First-principles data

Crystal, Space group, Case, Functional, Remark, Result
gas-phase dissociative ionization e⁻ + P(iPr)Cl2 → P(iPr)Cl + Cl⁺ + 2 e⁻, -, -, CCSD(T)//ωB97X-D3(BJ), not checked against measurements, thermochemical threshold energy at 0 K 16.34 eV
Zr substituting for Mo adjacent to V_Te in free-standing monolayer 2H-MoTe₂, -, -, rev-vdW-DF2, "a lower bound, as the guest's own compounds aren't counted; not checked against measurements", "formation energy when neutral (Mo-rich, with Zr from hcp Zr) 1.03 eV; formation energy when neutral (Te-rich, with Zr from hcp Zr) 0.77 eV"
ion-pair process e⁻ + GaF₃(C₂H₄) → [GaF₃]⁻ + [C₂H₄]⁺ + e⁻ (gas phase), -, -, B2GP-PLYP-D3(BJ)//ωB97X-D3(BJ), not checked against measurements, thermochemical threshold energy at 0 K 9.18 eV
amorphous InGaZnO₄, -, "H atom (of a hydroxyl; nearest O at 0.979 and 1.81 Å; its O has Zn at 1.93 Å (which has 4 O), In at 2.13 Å (6 O), Zn at 2.17 Å (5 O)) at interstitial H (charge +1; as a hydroxyl; nearest metals Zn at 2.2 Å, Zn at 2.4 Å, In at 2.5 Å, Ga at 2.7 Å and Ga at 2.8 Å)", r²SCAN, "such values missed their lab check, which had only other elements; a learned potential made the glass", quadrupole coupling C_Q of ²H 0.250 MHz; field-gradient asymmetry η 0.04
reaction CH₃C(C)CC(CH₃)CHO* + O* → CH₃C(C)CC(CH₃)CO* + OH* on the Ru(101̄1) surface, -, -, RPBE//rev-vdW-DF2, not checked against measurements, reaction energy (each species adsorbed separately) 0.09 eV
m-zirconia, -, calculated under the RTA at a temperature of 300 K, PBEsol (partly with r2SCAN force constants) + Boltzmann transport (3- and 4-phonon and isotope scattering), the host's anharmonic force constants fit less well than usual, phonon frequency (below which 10% of the heat is carried) 0.89 THz; phonon frequency (below which 50% of the heat is carried) 2.8 THz; phonon frequency (below which 90% of the heat is carried) 8.0 THz
Si(100)-2×1 fully covered by H–Si–Si–OH dimers with the same orientation along the row, -, "reaction O-[C3H9Si]* + MoO2Cl2 → O-MoOCl2(O[C3H9Si])* at a full inhibitor layer of (dimethylamino)trimethylsilane (bound by SiMe3(NMe2) + H* → SiC3H9* + C2H7N; 3.4 per nm²), less one molecule per cell,, supercell area 1.18 nm², p_gas = 10 Pa", transition-state theory on HSE06-D3(BJ)//r2SCAN+rVV10, "not checked against measurements; the product can fall back, so it assumes a further step that takes 1 s; with estimated vibrations", "log10 of the net rate per site in s⁻¹, ignoring competing reactions (250 °C) -9.2; log10 of the net rate per site in s⁻¹, ignoring competing reactions (400 °C) -9.4; log10 of the net rate per site in s⁻¹, ignoring competing reactions (550 °C) -10.2"
single-layer PtS₂ stacked on polar single-layer CuInP₂S₆, -, "√3×√3-on-1×1 heterostructure, rotation angle θ = 30°, misfit strain in the polar layer, which is polarized toward the PtS₂ on its Cu-containing side", HSE06 on r2SCAN+rVV10 geometries, not checked against measurements, calculated band gap 2.25 eV
tantalum hemicarbide, P3̄m1, "Ag diffusion via vacancies, substitutional on the Ta site, paired with a Ta vacancy, chemical potentials limited by the elemental phases or spontaneous vacancy formation, competing compounds neglected", PBEsol on r2SCAN geometries, the same calculation in r2SCAN missed its lab check; diffusion in real samples may be far faster, activation energy of diffusion with equilibrium vacancies (Ta-rich) 7.74 eV; activation energy of diffusion with equilibrium vacancies (C-rich) 6.74 eV
bare Mo(110), -, "HfCl4 adsorbed on a full inhibitor layer of 3-hexyne (bound by hexyne → C6H9* + ½ H2; 3.3 per nm²), less one molecule per cell,, 1.54 nm² cell", r2SCAN+rVV10, not checked against measurements; it binds more strongly between the inhibitors, molecular adsorption energy (negative if bound) -0.54 eV
charge-compensated Al/Ce co-doped polar orthorhombic Hf₀.₅Zr₀.₅O₂ (Pca2_1) with Al on 6.25% and Ce on 3.12% of cation sites and vacancies on 1.56% of O sites, -, "fully relaxed, one Zr₁₅Hf₁₄Al₂CeO₆₃ SQS, uniform shift-across (SA) switching path through Pbcm, O passing through the cation planes", PBEsol, not checked against measurements, "switching barrier 145.8 meV per formula unit; energy of the reversed state relative to the start, with the dopants left in place 22.1 meV per formula unit; spontaneous polarization (half the charge switched along c) 74.4 μC/cm²"
"HfO₂(1̄11) (monoclinic phase, bare surface)", -, "etch step *Hf + *OH + HCl(g) → *Hf-Cl + H2O(g) (HCl turning OH into H2O; once the site has reacted with 1 HCl), 1.31 nm² surface cell", rev-vdW-DF2//r2SCAN+rVV10, not checked against measurements; other bonds change too, "reaction energy (from the separated reactants to the separated products) -0.12 eV; reaction energy (from the separated reactants to the separated products, at the best site found) -0.18 eV; desorption energy of the gaseous product 0.60 eV"